First-principles data

1. C12H16N2 [P21/c]: r2SCAN+rVV10 ⟨V$_{Bader}$⟩(C) 8.9 Å^3, ⟨V$_{Bader}$⟩(H) 6.7 Å^3, ⟨V$_{Bader}$⟩(N) 22.0 Å^3
2. GeTe$_{2}$F$_{12}$ [Pnnm, #58]: r2SCAN ⟨V$_{Bader}$⟩(Ge) 5.4 Å^3, ⟨V$_{Bader}$⟩(Te) 15.8 Å^3, ⟨V$_{Bader}$⟩(F) 15.1 Å^3
3. PdFrIO$_{6}$ [P312, #149]: r2SCAN ⟨V$_{Bader}$⟩(Fr) 42.0 Å^3, ⟨V$_{Bader}$⟩(Pd) 11.3 Å^3, ⟨V$_{Bader}$⟩(I) 8.9 Å^3, ⟨V$_{Bader}$⟩(O) 15.2 Å^3
4. LaZnAl3 [I4mm]: r2SCAN ⟨V$_{Bader}$⟩(La) 23.4 Å^3, ⟨V$_{Bader}$⟩(Zn) 24.7 Å^3, ⟨V$_{Bader}$⟩(Al) 17.9 Å^3
5. C$_{8}$H$_{12}$ClNO$_{6}$ [P$\bar{1}$, #2]: r2SCAN+rVV10 ⟨V$_{Bader}$⟩(C) 9.4 Å^3, ⟨V$_{Bader}$⟩(H) 4.6 Å^3, ⟨V$_{Bader}$⟩(O) 15.8 Å^3, ⟨V$_{Bader}$⟩(N) 11.9 Å^3, ⟨V$_{Bader}$⟩(Cl) 5.5 Å^3
6. Cs4K3NaBr8 [R-3m]: r2SCAN+rVV10 ⟨V$_{Bader}$⟩(Cs) 40.0 Å^3, ⟨V$_{Bader}$⟩(K) 22.1 Å^3, ⟨V$_{Bader}$⟩(Na) 11.2 Å^3, ⟨V$_{Bader}$⟩(Br) 47.8 Å^3
7. Pu$_{3}$CeLi$_{4}$S$_{8}$ [R$\bar{3}$m, #166]: r2SCAN ⟨V$_{Bader}$⟩(Li) 4.1 Å^3, ⟨V$_{Bader}$⟩(Ce) 19.6 Å^3, ⟨V$_{Bader}$⟩(Pu) 20.2 Å^3, ⟨V$_{Bader}$⟩(S) 31.5 Å^3
8. Ba3GdScS6 [R-3c]: r2SCAN+rVV10 ⟨V$_{Bader}$⟩(Ba) 26.4 Å^3, ⟨V$_{Bader}$⟩(Gd) 17.8 Å^3, ⟨V$_{Bader}$⟩(Sc) 9.9 Å^3, ⟨V$_{Bader}$⟩(S) 30.8 Å^3
9. Hf$_{4}$C$_{2}$As [Cmcm, #63]: r2SCAN ⟨V$_{Bader}$⟩(Hf) 13.8 Å^3, ⟨V$_{Bader}$⟩(C) 14.7 Å^3, ⟨V$_{Bader}$⟩(As) 24.0 Å^3
10. Y3Mg3Au2Al [P-62m]: r2SCAN ⟨V$_{Bader}$⟩(Y) 17.6 Å^3, ⟨V$_{Bader}$⟩(Mg) 8.3 Å^3, ⟨V$_{Bader}$⟩(Au) 41.5 Å^3, ⟨V$_{Bader}$⟩(Al) 46.5 Å^3
11. GaNiSrBa [R3m, #160]: r2SCAN+rVV10 ⟨V$_{Bader}$⟩(Ba) 41.5 Å^3, ⟨V$_{Bader}$⟩(Sr) 40.3 Å^3, ⟨V$_{Bader}$⟩(Ni) 24.9 Å^3, ⟨V$_{Bader}$⟩(Ga) 27.0 Å^3
12. Ba2InAsTe5 [Cmc21]: r2SCAN+rVV10 ⟨V$_{Bader}$⟩(Ba) 28.5 Å^3, ⟨V$_{Bader}$⟩(In) 23.1 Å^3, ⟨V$_{Bader}$⟩(As) 22.2 Å^3, ⟨V$_{Bader}$⟩(Te) 42.9 Å^3
13. La$_{6}$Sb$_{3}$TeSe$_{2}$ [C2/m, #12]: r2SCAN+rVV10 ⟨V$_{Bader}$⟩(La) 24.3 Å^3, ⟨V$_{Bader}$⟩(Sb) 43.3 Å^3, ⟨V$_{Bader}$⟩(Te) 41.8 Å^3, ⟨V$_{Bader}$⟩(Se) 35.6 Å^3
14. PaBiCs$_{2}$O$_{6}$ [Fm$\bar{3}$m, #225]: r2SCAN ⟨V$_{Bader}$⟩(Cs) 27.0 Å^3, ⟨V$_{Bader}$⟩(Bi) 13.4 Å^3, ⟨V$_{Bader}$⟩(Pa) 15.5 Å^3, ⟨V$_{Bader}$⟩(O) 13.8 Å^3
15. HgCd5Cl12 [C2/m]: r2SCAN+rVV10 ⟨V$_{Bader}$⟩(Hg) 19.5 Å^3, ⟨V$_{Bader}$⟩(Cd) 15.8 Å^3, ⟨V$_{Bader}$⟩(Cl) 28.8 Å^3
16. Al$_{5}$Ir$_{2}$ [Cccm, #66]: r2SCAN ⟨V$_{Bader}$⟩(Ir) 35.5 Å^3, ⟨V$_{Bader}$⟩(Al) 6.7 Å^3